According to DFT-r2SCAN, the Ni-Cu-Sn compound Ni2CuSn (I4/mmm, #139) (+2% biaxial strain in the (001) plane) has a lattice constant a of 3.934 Å, a lattice constant c of 6.701 Å, a density of 9.593 g/cm³, a mean distance to the nearest neighbour of 2.584 Å, a shortest distance from Cu to its first shell of neighbours of 2.584 Å and a longest distance from Cu to its first shell of neighbours of 2.782 Å.
At the PET-MAD-S 1.6 (machine-learned potential) level, Ge3Si2C (I-4m2, #119) (-0.5% biaxial strain in the (001) plane) shows an energy relative to the unstrained cell of 0.481 meV/atom and a mean in-plane stress, positive in tension of -0.859 GPa.
According to r²SCAN+SOC, the Sr-Pt-Zn-In compound SrPt2ZnIn (I-4m2, #119) has a formation energy of -0.7 eV/atom.
At the DFT-HSE06 level, MgZn6S7 (magnesium zinc sulfide) (R3m, #160) shows a calculated smallest direct gap of 3.419 eV.